Task: estimate the LDA result for the V$_{\mathrm{Li}}$ (q = 0) defect in α-LiGaO$_{2}$ (calculated in a cell of 28 atoms).
Answer: mean radial shift ⟨Δr⟩ of the defect's first neighbours (negative if inward) 0.065 Å and maximum displacement of a host atom from its unrelaxed position 0.069 Å

Task: estimate the GGA-PBE result for the V$_{\mathrm{Ti}}$ (q = 0) defect in Ta$_{3}$TiC$_{4}$ [Pm$\bar{3}$m, no. 221] (calculated in a cell of 32 atoms).
Answer: mean radial shift ⟨Δr⟩ of the defect's first neighbours (negative if inward) 0.057 Å and maximum displacement of a host atom from its unrelaxed position 0.057 Å

Task: estimate the GGA-PBEsol result for the V$_{\mathrm{Co}}$ (q = 0) defect (site 3 of 4) in TiTa$_{2}$NbCo$_{8}$ [P3m1, no. 156] (calculated in a cell of 36 atoms).
Answer: mean radial shift ⟨Δr⟩ of the defect's first neighbours (negative if inward) -0.098 Å and maximum displacement of a host atom from its unrelaxed position 0.139 Å

Q: What does GGA-PBE give for the Sn$_{\mathrm{Mo}}$ (q = 0) defect in Chevrel-phase Mo$_{6}$SnS$_{8}$ (calculated in a cell of 30 atoms)?
A: The mean radial shift ⟨Δr⟩ of the defect's first neighbours (negative if inward) is 0.108 Å and the maximum displacement of a host atom from its unrelaxed position is 0.406 Å.

Task: estimate the GGA-PBEsol result for the V$_{\mathrm{Hg}}$ (q = 0) defect (next to 3 S and 1 Se) in Hg$_{2}$Zn$_{4}$S$_{5}$Se [Cm, no. 8] (calculated in a cell of 36 atoms).
Answer: mean radial shift ⟨Δr⟩ of the defect's first neighbours (negative if inward) -0.294 Å and maximum displacement of a host atom from its unrelaxed position 0.329 Å

Q: What does GGA-PBE give for the Al$_{\mathrm{Ga}}$ (q = 0) defect (site 1 of 2) in ScGa$_{2}$AlN$_{4}$ [P3m1, no. 156] (calculated in a cell of 32 atoms)?
A: The mean radial shift ⟨Δr⟩ of the defect's first neighbours (negative if inward) is -0.052 Å and the maximum displacement of a host atom from its unrelaxed position is 0.054 Å.

Task: estimate the r²SCAN result for the Si$_{\mathrm{Pd}}$ (q = 0) defect in MnP-type PdSi (calculated in a cell of 32 atoms).
Answer: mean radial shift ⟨Δr⟩ of the defect's first neighbours (negative if inward) 0.029 Å and maximum displacement of a host atom from its unrelaxed position 0.109 Å

Task: estimate the r²SCAN result for the V$_{\mathrm{Mo}}$ (q = 0) defect (12-fold site) in Mo$_{5}$As$_{4}$ [I4/m, no. 87] (calculated in a cell of 27 atoms).
Answer: mean radial shift ⟨Δr⟩ of the defect's first neighbours (negative if inward) -0.023 Å and maximum displacement of a host atom from its unrelaxed position 0.127 Å